Simulation summary

Compound  Symmetry  Case  Theory  Remark  Result
ZrMn2Cu3 intermetallic  P4/mmm  -  MACE-MPA-0 (machine-learned potential)  -  maximum zone-centre vibrational frequency of the computational cell 218.2 cm-1
UPd2Sn2 intermetallic  I4/mmm  -  MACE-MPA-0 (machine-learned potential)  doubtful: it relaxed to a cell whose proportions differ from the given one's by over 8%  maximum zone-centre vibrational frequency of the computational cell 187.7 cm-1
PbCuAsS4  C2  -  SevenNet-0 (machine-learned potential)  doubtful: it relaxed to a cell whose proportions differ from the given one's by over 8%  maximum zone-centre vibrational frequency of the computational cell 363.1 cm-1; energy relative to the I-4 ordering with 100% unlike pairs 6.401 meV/atom
MgAg2GeSe4  Aem2  -  MACE-MPA-0 (machine-learned potential)  -  maximum zone-centre vibrational frequency of the computational cell 260.3 cm-1; relative energy E_rel (reference: I-42m ordering) 65.22 meV/atom
NpNi2Sn2 intermetallic  I4/mmm  -  PET-OMat-S (machine-learned potential)  -  maximum zone-centre vibrational frequency of the computational cell 233.2 cm-1
CuAu3Ag2In4Sn2  Amm2  -  PBEsol  -  maximum zone-centre vibrational frequency of the computational cell 186.8 cm-1
LiNi2 intermetallic  Imma  -  MACE-MPA-0 (machine-learned potential)  -  maximum zone-centre vibrational frequency of the computational cell 527.8 cm-1
KRbLiHgF6  P4/nmm  -  SevenNet-0 (machine-learned potential)  -  maximum zone-centre vibrational frequency of the computational cell 379.1 cm-1; relative energy E_rel (reference: F-43m ordering) -1.325 meV/atom
CsRb2ReO4 (cesium rubidium rhenium oxide)  P-42_1m  -  SevenNet-0 (machine-learned potential)  -  maximum zone-centre vibrational frequency of the computational cell 741.5 cm-1; relative energy E_rel (reference: I-4 ordering) -7.159 meV/atom
Cu3SbSe4  Pc  -  PET-OMat-S (machine-learned potential)  -  maximum zone-centre vibrational frequency of the computational cell 213.9 cm-1; relative energy E_rel (reference: I-42m ordering) 51.62 meV/atom
CaMgAg3AuIn2  R3m  R3m order with 50% unlike pairs  SevenNet-0 (machine-learned potential)  -  maximum zone-centre vibrational frequency of the computational cell 208.8 cm-1
Tl2NiSnTe4  I-42m  -  MACE-MPA-0 (machine-learned potential)  -  maximum zone-centre vibrational frequency of the computational cell 189.2 cm-1
CsKCuBrCl6  P42/mmc  -  MACE-MPA-0 (machine-learned potential)  -  maximum zone-centre vibrational frequency of the computational cell 347.4 cm-1; relative energy E_rel (reference: I-4m2 ordering) 0.130 meV/atom
SrCaB4C4  P4/nbm  -  PBEsol  -  maximum zone-centre vibrational frequency of the computational cell 1286 cm-1; relative energy E_rel (reference: I422 ordering) -12.27 meV/atom; direction-averaged hole mass m_h (harmonic mean) 0.512 m0
PuAl3  Pm-3m  +4.5% biaxial strain in the (001) plane  MACE-MPA-0 (machine-learned potential)  -  maximum zone-centre vibrational frequency of the computational cell 219.7 cm-1; strain energy per atom 33.76 meV/atom; average in-plane stress (σ_xx + σ_yy)/2 (tensile > 0) 5.559 GPa
CeAgCd2 intermetallic  P4_2/mmc  -  SevenNet-0 (machine-learned potential)  -  maximum zone-centre vibrational frequency of the computational cell 130.9 cm-1; relative energy E_rel (reference: Fm-3m ordering) 71.30 meV/atom
BiSbTe2O7  C2/c  -  MACE-MPA-0 (machine-learned potential)  -  maximum zone-centre vibrational frequency of the computational cell 693.2 cm-1; relative energy E_rel (reference: C2 ordering) 4.863 meV/atom
CaAgAsS4  C2  -  PET-MAD-S 1.6 (machine-learned potential)  -  maximum zone-centre vibrational frequency of the computational cell 411.6 cm-1
ZrNbCu2Sn4  Cmm2  Cmm2 order  SevenNet-0 (machine-learned potential)  -  maximum zone-centre vibrational frequency of the computational cell 190.6 cm-1; relative energy E_rel (reference: P4mm ordering) 4.955 meV/atom
Mn2Ni2PdCu intermetallic  I4mm  -  PET-OMat-S (machine-learned potential)  -  maximum zone-centre vibrational frequency of the computational cell 258.4 cm-1; energy relative to the I4/mmm ordering with 67% unlike pairs 0.366 meV/atom
Cr2As (chromium arsenide)  Fm-3m  -  r2SCAN  not the ground state; doubtful  maximum zone-centre vibrational frequency of the computational cell 285.9 cm-1
CsAlF4 (cesium aluminum fluoride)  P4/mbm  on the lattice of RbAlF4  PET-OMat-S+D3(BJ) (machine-learned potential)  -  maximum zone-centre vibrational frequency of the computational cell 694.5 cm-1
AgCd2GaO4 (silver cadmium gallium oxide)  Aem2  -  MACE-MPA-0 (machine-learned potential)  -  maximum zone-centre vibrational frequency of the computational cell 584.1 cm-1; relative energy E_rel (reference: I-42m ordering) 31.75 meV/atom
Ag2GeSiTe4  Ama2  -  MACE-MPA-0 (machine-learned potential)  -  maximum zone-centre vibrational frequency of the computational cell 297.9 cm-1; relative energy E_rel (reference: Fmm2 ordering) 16.32 meV/atom
TeSeO4  C2  -  MACE-MPA-0+D3(BJ) (machine-learned potential)  -  maximum zone-centre vibrational frequency of the computational cell 761.0 cm-1; relative energy E_rel (reference: Pmmn ordering) -14.01 meV/atom
KLaZrSnO6  P-421m  -  MACE-MPA-0+D3(BJ) (machine-learned potential)  -  maximum zone-centre vibrational frequency of the computational cell 745.7 cm-1; relative energy E_rel (reference: I-4 ordering) 10.57 meV/atom
TlInAl2Po4  P4/nbm  -  PET-MAD-S 1.6 (machine-learned potential)  -  maximum zone-centre vibrational frequency of the computational cell 325.3 cm-1; relative energy E_rel (reference: I422 ordering) -0.092 meV/atom
Mg3FeO4  Cmmm  -  PBEsol  not the ground state  maximum zone-centre vibrational frequency of the computational cell 551.1 cm-1; largest on-site spin moment 3.384 Bohr magnetons
LuSbO3  R3m  -  r2SCAN  -  maximum zone-centre vibrational frequency of the computational cell 722.5 cm-1
TaO2 (tantalum oxide)  I4_1/a  -  PBEsol  -  maximum zone-centre vibrational frequency of the computational cell 768.1 cm-1
BaVO2H  P4/mmm  -  SevenNet-l3i5 (machine-learned potential)  -  maximum zone-centre vibrational frequency of the computational cell 636.1 cm-1
BaSrIrO4 (barium strontium iridium oxide)  Cmmm  -  SevenNet-l3i5 (machine-learned potential)  -  maximum zone-centre vibrational frequency of the computational cell 615.3 cm-1; relative energy E_rel (reference: Cmcm ordering) -8.007 meV/atom